Within HSE06 hybrid DFT, chalcopyrite LiInSe2 [I-42d] is found to have an average volume per atom of 26.3 Å³ per atom.
Within r2SCAN meta-GGA, BaRh3As2 [C2/m] is found to have an average volume per atom of 19.9 Å³ per atom.
Lu11Y12ZrO26(O2)11 [No. 1] was studied in r2SCAN meta-GGA, where its average volume per atom equals 12.5 Å³ per atom.
Within r2SCAN meta-GGA, CaV2O6 (calcium metavanadate) [No. 12] is found to have an average volume per atom of 12.3 Å³ per atom.
Cu3InO6 [No. 12] was studied in r2SCAN meta-GGA, where its average volume per atom equals 12.2 Å³ per atom.
Within r2SCAN meta-GGA, InAlTe2 [I4/mcm] is found to have an average volume per atom of 31.3 Å³ per atom.
Within r2SCAN+U, Lu24Cu7WO48 [No. 1] is found to have an average volume per atom of 12.3 Å³ per atom.
TiRhSn [No. 216] was studied in DFT (PBEsol), where its average volume per atom equals 18.9 Å³ per atom.